compound, space group, system, theory, result
Y₄Au₄SiGe₃, Cm, "+2.4% (010) biaxial strain, out-of-plane dimension fixed", HISS, "near-Fermi-level density of states (DOS, window half-width ≈ 0.4 eV) 0.319 states/eV per atom"
CrFCl2, Immm, -1% biaxial strain in the (001) plane, DD-r2SCANH, theoretical energy gap 4.33 eV